DFT results

| crystal | system | theory | remark | net s spin on the atom (in its PAW sphere) [electrons] | net p spin on the atom (in its PAW sphere) [electrons] | net d spin on the atom (in its PAW sphere) [electrons] |
|---|---|---|---|---|---|---|
| am-InGaZnO4 | In atom (neighbours O at 2.05, 2.08, 2.09, 2.11 and 2.30 Å; nearest metal Zn at 3.06 Å; 4.64 Å from the defect) at an O vacancy (charge +1; the missing O was bonded to 2 In, 1 Ga and 1 Zn; nearest metals In at 1.8 Å, In at 2.1 Å, Ga at 2.1 Å, Zn at 2.7 Å and In at 3.1 Å) | r2SCAN meta-GGA | a learned potential made the glass | 0.006 | 0.005 | 0.002 |